formula & symmetry & case & experiment & theory & remark & result \\
\hline
monoclinic TaSbO$_5$ & P2/m, No. 10 & - & - & MACE-MPA-0 (machine-learned potential) & without LO-TO splitting & highest Γ-point phonon frequency 841 cm⁻¹ \\
trigonal ScBiIn$_2$O$_6$ & P-3m1, No. 164 & - & - & MACE-MPA-0 (machine-learned potential) & without LO-TO splitting & highest Γ-point phonon frequency 577 cm⁻¹ \\
MnPS3 & C2/m & -1% biaxial strain in the (001) plane & - & rev-vdW-DF2 & - & net magnetization 0.00 μB/atom \\
Ti9Co2P4 & P4/mbm & - & - & PBE & - & E$_f$ -0.90 eV/atom \\
orthorhombic Ga$_3$AlSb$_4$ & Amm2, No. 38 & +1% uniaxial strain parallel to [010] & - & LDA & - & strain energy 0.686 meV/atom; longitudinal stress in uniaxial tension (+) or compression (−) 0.819 GPa \\
orthorhombic Ti$_3$NbCo$_{12}$ & Cmmm, No. 65 & P = 2.5 GPa & - & PBEsol & - & D(E) averaged from about 0.4 eV below to about 0.4 eV above E$_F$ 1.244 states/eV per atom \\
W2MoO9 & P-3m1 & +2% biaxial strain in the (0001) plane & - & PBE & - & strain perpendicular to the (0001) plane -2.276 % \\
ordered MoS$_{0.25}$Se$_{0.25}$Te$_{1.5}$ & - & ultrathin sheet, biaxial in-plane strain ε = -1.5% & - & PBEsol & - & nearest-neighbor distance averaged over all atoms 2.605 Å; vertical height h between the lowest and highest atoms 10.88 Å; shortest bond length from Te to its first coordination sphere 2.680 Å; longest Te bond length in the first coordination shell 2.790 Å \\
trigonal Mg$_4$Ta$_2$S$_9$ & P-3c1, No. 165 & - & - & PBEsol & - & Θ$_D$ (elastic) 250.2 K \\
tetragonal Si$_2$GeSn & P-4m2, No. 115 & - & - & LDA & - & frequency of the lowest Γ-point optical mode (negative values denote imaginary frequencies) 69.46 cm⁻¹ \\
orthorhombic Mg$_5$Se$_4$Te & Imm2, No. 44 & - & - & PET-OMAD-S (machine-learned potential) & - & E$_f$ -1.13 eV/atom \\
TiMo4Cr3N8 & P3m1 & at 4 GPa & - & LDA & - & D(E) averaged from about 0.4 eV below to about 0.4 eV above E$_F$ 0.553 states/eV per atom \\
trigonal LaLuAl$_2$O$_6$ & P-3m1, No. 164 & - & - & r²SCAN & - & E$_f$ -3.50 eV/atom \\
CsCl-type IrAl & - & - & - & PBE & - & volume per atom 13.7 Å3/atom \\
wurtzite AlN & P6$_3$mc, No. 186 & -0.8% uniaxial strain parallel to [11-20] & unstrained AlN (wurtzite, P63mc): band gap 6.2 eV (298 K) & PBE+D3(BJ) & - & calculated band-gap energy 4.35 eV \\
TbAs & Fm-3m & -2.25% biaxial strain in the (001) plane & - & SCAN & doubtful: it includes the strain energy of another functional's geometry & strain energy 34.20 meV/atom \\
monoclinic Mo$_4$S$_3$Se$_2$Te$_3$ & Pm, No. 6 & under biaxial strain of +1% in the (001) plane & - & HSE06@PBE & - & calculated lowest direct bandgap 1.390 eV \\
PbZnS2 & P-4m2 & - & - & BLYP & doubtful & harmonic average of the effective mass of holes over crystal directions 0.675 m0 \\
orthorhombic Ta$_2$W$_3$Ge$_2$Si$_8$ & Fmm2, No. 42 & - & - & r²SCAN & - & D(E) averaged from about 0.4 eV below to about 0.4 eV above E$_F$ 0.237 states/eV per atom \\
4H-SiC & - & (0001)-plane biaxial strain: -4.5%, cell clamped out of plane & - & PBEsol & - & nearest-neighbor distance averaged over all atoms 1.821 Å; shortest bond length from Si to its first coordination sphere 1.821 Å; longest Si bond length in the first coordination shell 1.864 Å \\
Ge3Si5C4 & Pm & at 15 GPa & - & MS2 & - & volume per atom 12.2 Å3/atom \\
FeInO3 & R32 & at 4 GPa & - & HSE06 & - & calculated lowest direct bandgap 3.811 eV; maximum spin magnetic moment on a single atom 3.969 μB \\
tetragonal TiNbO$_4$ & P-4m2, No. 115 & P = 6 GPa & - & PBEsol & - & D(E) averaged from about 0.2 eV below to about 0.2 eV above E$_F$ 0.706 states/eV per atom; DOS spin polarization near E$_F$ 83.46 %; maximum spin magnetic moment on a single atom 0.346 μB \\
orthorhombic Cs$_2$FeO$_2$ & Ibam, No. 72 & - & - & PBE+U & - & E$_f$ -1.35 eV/atom \\
trigonal NiCuAl & P3m1, No. 156 & - & - & SevenNet-0 (machine-learned potential) & - & E$_f$ -0.22 eV/atom \\
KNaNiF4 & I4mm & - & - & PW91 & doubtful & electron effective mass m* 1.53 m0 \\
trigonal Al$_3$PAs$_2$ & P3m1, No. 156 & - & - & revPBE+D3(BJ) & - & harmonic average of the effective mass of holes over crystal directions 0.291 m0; G$_{Hill}$ 45.11 GPa; Hill-averaged Young's modulus 114.3 GPa; C11 151.4 GPa; C12 51.98 GPa \\
Al3PAsSb & P3m1 & - & - & GW (G0W0 from PBE) & - & calculated lowest direct bandgap 1.151 eV \\
cubic NaSrIn$_3$P$_4$ & P-43m, No. 215 & under biaxial strain of +3% in the (001) plane & - & r²SCAN & - & strain energy 10.66 meV/atom; half-trace of the in-plane stress tensor (compression negative) 2.022 GPa \\
rhombohedral HfSiC$_2$ & R3m, No. 160 & - & - & PET-OMAD-S+D3(BJ) (machine-learned potential) & - & G$_{Hill}$ 53.41 GPa; Hill-averaged Young's modulus 145.2 GPa; C11 294.3 GPa; C12 100.5 GPa; C13 103.8 GPa; C33 346.5 GPa \\
NbRuCo2 & Pmm2 & -0.5% uniaxial strain along [100] & - & PBEsol & - & unit-cell edge length a 3.666 Å; b-axis lattice constant 3.692 Å; lattice constant c 11.05 Å; calculated density 10.39 g/cm³; nearest-neighbor distance averaged over all atoms 2.574 Å; shortest bond length from Nb to its first coordination sphere 2.528 Å \\
hexagonal close-packed Pd & - & - & Pd (fcc, Fm-3m): bulk modulus 184 GPa & PW91 & - & compression modulus 166 GPa \\